Formula; Space group; Method; Absorption of a small sphere in water (400 to 700 nm) [μm²/μm³]; Absorption of a small sphere in water (700 to 1350 nm) [μm²/μm³]
V12WGe3; Pmmm, orthorhombic; r²SCAN; 11; 3.3
ZrPdCuZn; F-43m, cubic; r²SCAN; 17; 8.3
BaLa2YRu; P4/mmm; r²SCAN; 16; 7.1
Ba2IrPt3Sn4; P-4m2, tetragonal; r²SCAN; 28; 5.6
Ce2Ir3Be; R-3m; r²SCAN; 9.5; 3.1
SrTiAsF; P4/nmm, tetragonal; r²SCAN; 13; 3.8
ordered Ta0.25Nb0.75W; Pmmm, orthorhombic; r²SCAN; 13; 4.2
BaCaSn3; P42/mmc, tetragonal; r²SCAN; 16; 6.5
Cu2Ag5; I4/mmm, tetragonal; r²SCAN; 38; 0.46
ScRuAl3; Pm-3m, cubic; r²SCAN; 15; 5.3
Ba4Rh2Ag5; P2/m; r²SCAN; 21; 7.5
Sr4GaP4; P42/nmc; r2SCAN+rVV10; 7.1; 7.1